Calculated properties

Within r²SCAN, ScMnNi in Imma, no. 74 is found to have a site moments (Sc) of -0.46 μB, a site moments (Mn) of 3.29 μB and a site moments (Ni) of 0.53 μB.
Y5In4Al in P4/mmm was studied in r²SCAN, where its elastic constant (C11) equals 73.8 GPa, its elastic constant (C12) equals 54.3 GPa, its elastic constant (C13) equals 59.0 GPa, its elastic constant (C33) equals 69.6 GPa, its elastic constant (C44) equals 51.6 GPa and its elastic constant (C66) equals 52.9 GPa.
HfNbSi in Pnma was studied in r²SCAN, where its plasma frequency equals 3.18 eV, its rms Fermi velocity equals 3.58 ×10⁵ m/s, its resistivity times mean free path equals 18.8 ×10⁻¹⁶ Ω m², its lowest plasma frequency equals 2.81 eV, its highest plasma frequency equals 3.80 eV and its resistivity times mean free path along best axis equals 13.3 ×10⁻¹⁶ Ω m².
Ca2MnAl2Si3O12(OH) in P21/m was studied in r²SCAN+U, where its calculated band gap equals 1.99 eV.
Within r²SCAN, Sc2Pt2Sn in P4/mbm, no. 127 is found to have a field gradient Vzz (Sc) of 4.20 ×10²¹ V/m², a field gradient's asymmetry (Sc) of 0.28, a quadrupole coupling size (Sc) of 22.3 MHz, a highest NQR line (Sc) of 4.75 MHz, a field gradient Vzz (Sn) of 8.80 ×10²¹ V/m² and a field gradient's asymmetry (Sn) of 0.00.
Within r²SCAN+U, Zn2FeV3O11 in P-1, no. 2 is found to have an electrons per atom (filled shells, Zn 3d) of 9.9, a band centre from the valence band top (filled shells, Zn 3d) of -4.12 eV, an electrons per atom (filled shells, Fe 3d) of 5.6, a band centre from the valence band top (filled shells, Fe 3d) of -5.76 eV, an electrons per atom (filled shells, V 3d) of 2.9 and a band centre from the valence band top (filled shells, V 3d) of -3.34 eV.
Within r²SCAN+rVV10, CoNbTe2 in Cmce is found to have a plasma frequency of 1.65 eV, a rms Fermi velocity of 2.04 ×10⁵ m/s, a resistivity times mean free path of 41.8 ×10⁻¹⁶ Ω m², a lowest plasma frequency of 0.72 eV, a highest plasma frequency of 2.12 eV and a resistivity times mean free path along best axis of 28.7 ×10⁻¹⁶ Ω m².
Within r²SCAN, Cs2Cu3SnF12 in R-3m, no. 166 is found to have a mean electron effective mass of 3.90 electron masses.
Within r²SCAN, Zr3Cu in Cmcm, no. 63 is found to have a unscreened plasma energy of free electrons of 2.65 eV, a least unscreened plasma energy over polarisations of 2.36 eV, a lowest plasmon of 15.37 eV, a plasmonic quality −ε1/ε2 at 633 nm of 0.18, a sunlight absorbed by an opaque piece of 37 % and a daylight through a 10 nm film of 19 %.
Within r²SCAN+U, CuPt2RhO6 in Cmmm, no. 65 is found to have a net magnetic moment of 0.16 μB per atom.
Ba3Pt2 in R-3m, no. 166 was studied in r²SCAN+rVV10, where its states at the Fermi level per eV per atom of its element (Ba 5d) equals 0.38 and its states at the Fermi level per eV per atom of its element (Pt 5d) equals 0.031.
Zn8Ga in I4/mmm, no. 139 was studied in r²SCAN (remark: elastically unstable), where its density equals 7.46 g/cm³.